Computed values

Formula  Space group  System  Method  Result
ordered Sn0.5Ge0.5S2  Pban, orthorhombic  (010) face  r2SCAN+rVV10  semilocal ionization energy 6.15 eV; semilocal electron affinity χ = E_vac − EC 4.78 eV
YScSi  I4/mmm  -  PBEsol  ΔEf -0.71 eV/atom
FeRuP  P-62m  (20-21) surface  r2SCAN  surface formation energy 1.83 J/m2
FeCoB8  Pmn21  -  r2SCAN  crystal density 4.66 g/cm3; energy above the convex hull of competing phases 51 meV/atom; cohesive energy Ec 5.95 eV/atom; D(EF) 0.15 per eV per atom
BCo10P4Pt20  P4/m, tetragonal  -  r2SCAN  net magnetic moment μ 0.70 Bohr magnetons per atom
O8Pb3Sn  Immm, orthorhombic  -  HSE06  calculated minimum direct band gap 0.58 eV
B2Ru5Sc2W  P4/mbm, tetragonal  (110) face  r2SCAN  surface formation energy 2.66 J/m2
BInO3  C2, monoclinic  H_i center  the study of a defect (r2SCAN, against HSE06's band edges)  defect formation enthalpy at mid-gap EF under the growth conditions most favourable to the defect 0.40 eV
GeO8Rh4  F-43m, cubic  -  HSE06  calculated minimum direct band gap 2.37 eV; crystal density 6.77 g/cm3; energy above the convex hull of competing phases 89 meV/atom
sulvanite-type Cu3Te4V  -  -  an optimally tuned hybrid with spin-orbit coupling  calculated electronic band gap 1.08 eV
Cr3GaMn2S8  R-3m, rhombohedral  -  r2SCAN  ΔEf -1.04 eV/atom
NiAg4Au11  I4/mmm  -  r2SCAN  B0 141 GPa
CsGa2Pt  R-3m, rhombohedral  (0001) face  r2SCAN  E_vac − EF 1.57 eV
Os2Si2Zr  I4/mmm, tetragonal  (001) face  RPBE  RPBE Ead(OH) -1.45 eV; RPBE Ead(CO) -0.86 eV; DFT-RPBE adsorption energy of OH relative to that of CO -0.59 eV
ilmenite NaSbO3  R-3  -  r2SCAN  elastic shear modulus 42 GPa; modulus of elasticity in tension 108 GPa
NbZnAlGe  I-4m2  (110) surface  PBEsol  surface formation energy 1.45 J/m2